Mg-doped tetragonal (P42/nmc) HfO2 with Mg on 3.12% of cation sites and compensating vacancies on 1.56% of O sites, lattice-matched to the polar phase's (001) plane under -2% biaxial strain, own minimum-energy orientation, cation disorder from a single Hf31MgO63 SQS; r2SCAN+rVV10; effective coordination number of magnesium 5.0; mean bond distance of Mg to its bonded neighbours 2.070 Å; effective coordination number of hafnium 6.5; mean bond distance of Hf to its bonded neighbours 2.123 Å; effective coordination number of oxygen 3.3; mean bond distance of O to its bonded neighbours 2.122 Å
Mg-doped tetragonal (P42/nmc) Hf0.5Zr0.5O2 with Mg on 3.12% of cation sites and compensating vacancies on 1.56% of O sites, lattice-matched to the polar phase's (111) plane under -3% biaxial strain, own minimum-energy orientation, cation disorder from a single Zr16Hf15MgO63 SQS; r2SCAN+rVV10 (remark: the tetragonal cell is distorted, and is tetragonal only on average); effective coordination number of magnesium 4.5; mean bond distance of Mg to its bonded neighbours 2.040 Å; effective coordination number of hafnium 6.3; mean bond distance of Hf to its bonded neighbours 2.113 Å; effective coordination number of zirconium 6.4; mean bond distance of Zr to its bonded neighbours 2.137 Å
monoclinic ZrO2, space group P21/c, doped with magnesium (3.12% of cation sites) and containing 1.56% compensating oxygen vacancies, lattice-matched to the polar phase's (111) plane under -1% biaxial strain, own minimum-energy orientation, cation disorder from a single Zr31MgO63 SQS; r2SCAN+rVV10 (remark: the monoclinic phase is strongly distorted); effective coordination number of magnesium 4.8; mean bond distance of Mg to its bonded neighbours 2.075 Å; effective coordination number of zirconium 6.3; mean bond distance of Zr to its bonded neighbours 2.130 Å; effective coordination number of oxygen 3.2; mean bond distance of O to its bonded neighbours 2.132 Å
monoclinic Hf0.5Zr0.5O2, space group P21/c, doped with magnesium (6.25% of cation sites) and containing 3.12% compensating oxygen vacancies, lattice-matched to the polar phase's (111) plane under 0% biaxial strain, own minimum-energy orientation, cation disorder from a single Hf15Zr15Mg2O62 SQS; r2SCAN+rVV10 (remark: the monoclinic phase is strongly distorted); effective coordination number of magnesium 5.0; mean bond distance of Mg to its bonded neighbours 2.090 Å; effective coordination number of hafnium 6.2; mean bond distance of Hf to its bonded neighbours 2.116 Å; effective coordination number of zirconium 6.2; mean bond distance of Zr to its bonded neighbours 2.133 Å
tetragonal (P42/nmc) HfO2 with Mg on 3.12% of the cation sites and compensating vacancies on 1.56% of the O sites, stress-free, one quasi-random Hf31MgO63 cell; r2SCAN+rVV10; effective coordination number of magnesium 4.8; mean bond distance of Mg to its bonded neighbours 2.074 Å; effective coordination number of hafnium 6.6; mean bond distance of Hf to its bonded neighbours 2.132 Å; effective coordination number of oxygen 3.3; mean bond distance of O to its bonded neighbours 2.132 Å